DFT results

otherwise H-terminated Si(001)-(2×1) with rebonded SB steps, reaction SiHCl3(g) → SiHCl2* + Cl* (dissociative adsorption; SiHCl2 goes to the Ge atom and Cl to the Si atom) at two neighbouring rebonded atoms at a step's foot (bare Si and bare Ge), 4.73 nm² surface cell by r2SCAN+rVV10 (remark: this method missed its lab check on barriers) → activation energy from the adsorbed state 0.22 eV, ETS − E(separated reactants) -0.17 eV, Ea,rev 2.12 eV, overall reaction barrier, maximum energy rise from any state to a subsequent state 0.22 eV
(0001) surface of fluorinated α-Al₂O₃, 15.3 F atoms/nm², ligand transfer F* + Si(CH3)4 → CH3* + SiF(CH3)3, which hands CH3 to a top Al atom (originally bonded to 3 O and 3 F), 1.37 nm² surface cell by ωB97M-V//r2SCAN+rVV10 (remark: r2SCAN+rVV10 missed its lab check on barriers; a surface atom is also pulled from its site) → activation energy from the adsorbed state 3.32 eV, ETS − E_separated reactants 3.02 eV, reverse barrier height referenced to the adsorbed products 1.34 eV, effective barrier including desorption, defined as the largest rise from any state to a later state 3.32 eV
methylated a-SiO₂ slab modeling SiOCH, bearing 2.8 Si-CH₃ groups and 1.4 OH groups per nm², reaction O-[C3H9Si]* + Ir(acac)3 → O-Ir(acac)2* + [C3H9Si]acac (Ir(acac)3 = tris(acetylacetonato)iridium) at a full inhibitor layer of (dimethylamino)trimethylsilane (bound by SiMe3(NMe2) + H* → SiC3H9* + C2H7N; 0.7 per nm²), 1.45 nm² supercell by r2SCAN+rVV10 (remark: not checked against measurements; crowded by its periodic images; from a constrained structure, not a true saddle; one patch of a glass that a learned potential made; the slab may have a lower form) → activation barrier from the adsorbed state 4.14 eV
bare copper(111), reaction MeSO3H → O3SMe* + H* (by O-H scission; MeSO3H = methanesulfonic acid), 0.88 nm² supercell by r2SCAN+rVV10 (remark: this method missed its lab check on barriers) → activation barrier from the adsorbed state 0.35 eV, energy of the transition state with respect to the separated reactants -0.37 eV
a-HfO₂ with an OH site density of 6.7 sites/nm², reaction O-H* + Hf(OtBu)4 → O-Hf(OtBu)3* + tBuOH (Hf(OtBu)4 = tetrakis(tert-butoxo)hafnium) at a full inhibitor layer of butylphosphonic acid (bound by BuPO3H2 + OH* → PC4H10O3* + H2O; 3.3 per nm²), less one molecule per cell,, 1.19 nm² supercell by rev-vdW-DF2//r2SCAN+rVV10 (remark: not checked against measurements; a surface atom is drawn up, over an unknown barrier; an unconfirmed saddle; crowded by its periodic images; one patch of a glass that a learned potential made) → activation barrier from the adsorbed state 0.94 eV
OH/H₂O-terminated AlN(0001) (3:1 ratio, all topmost Al sites occupied), etch step *Al + *OH + HBr(g) → *Al-Br + H2O(g) (HBr turning OH into H2O), 1.00 nm² surface cell by r2SCAN+rVV10 (remark: not checked against measurements; a higher saddle may lie on the way; other bonds change too; the polar slab has an unscreened field; the saddle covers only a later part of the step; the saddle may be that of another motion; the surface is metastable, as it has a lower form) → activation energy Ea referenced to the path's starting point 0.36 eV, energy of the transition state with respect to the infinitely separated reactants -0.50 eV, overall reaction barrier, taken as the greatest climb from any state to a later one on the energy profile including desorption 0.60 eV
clean Si(100)-p(2×2) with asymmetric dimers, etch step SOCl2(g) → Cl (on 1 Si) + SOCl (on 1 Si) (SOCl2 breaking its S-Cl bond), 1.18 nm² surface cell by r2SCAN+rVV10 (remark: not checked against measurements; no saddle was found; the barrier from the intact adsorbed state is unknown) → activation energy Ea referenced to the path's starting point 0.00 eV
bare tungsten(110), reaction Hf(NEtMe)4 → Hf(NEtMe)3* + NEtMe* (Hf(NEtMe)4 = tetrakis(ethylmethylamido)hafnium), 1.13 nm² supercell by RPBE//r2SCAN+rVV10 (remark: r2SCAN+rVV10 missed its lab check on barriers; crowded by its periodic images) → activation barrier from the adsorbed state 0.53 eV, energy of the transition state with respect to the separated reactants 0.97 eV
H-covered Si(001)-2×1, with one Ga atom in the nearest like top site that isn't bonded to the site, reaction H* + H* → H2(g) (recombinative desorption) at neighbouring atoms of two dimers in one row (Si-H and Si-H), no H on Ga, 2.36 nm² cell by RPBE//r2SCAN+rVV10 (remark: r2SCAN+rVV10 missed its lab check on barriers) → forward activation energy 2.10 eV, Eb,rev referenced to the adsorbed products 0.01 eV, energetic span of the reaction path, desorption included (largest rise from any state to a later one) 2.10 eV
hydroxylated monoclinic ZrO2(-111), with 4.5 bridging OH per nm², carrying the product of Mo(CO)6 → Mo(CO)5* + CO, reaction Mo(CO)5* + H2 → Mo(CO)5(H2) (which leaves the surface), 1.33 nm² supercell by rev-vdW-DF2//r2SCAN+rVV10 (remark: not checked against measurements) → activation barrier from the adsorbed state 0.96 eV, energy of the transition state with respect to the separated reactants 0.79 eV, reaction energy with the products still adsorbed, referenced to the separated reactants 0.45 eV, ΔE_rxn (separated reactants → separated products) 0.96 eV, byproduct desorption energy, E_des 0.51 eV
Au(111) with 5.2 Cl per nm² on its terrace, etch step *AuCl2 + *Cl → AuCl3(g) (the Au is an adatom, and takes Cl from the terrace), 1.16 nm² cell by RPBE//r2SCAN+rVV10 (remark: not checked against measurements; the saddle may be that of another motion) → barrier height 0.57 eV, reverse barrier height referenced to the adsorbed products 0.37 eV, effective barrier including desorption, defined as the largest rise from any state to a later state 1.13 eV
amorphous Al2SiO5, reaction Si-O + H2O → Si-OH + H-O of one molecule with one Si-O bond, mean over 3 typical bonds by PBE0-D3(BJ) on r2SCAN+rVV10 geometries (remark: barely checked against measurements; a learned potential made the glass; probably about 0.2 eV too low, to judge by coupled cluster on molecules; the search is unsure in glasses with a metal; at some sites the attacked bond doesn't fully break; includes the molecule's move from another atom, where it may react more easily; at some sites a higher saddle may lie on the way) → activation energy Ea from the lowest-energy pre-reaction state at the bond 2.35 eV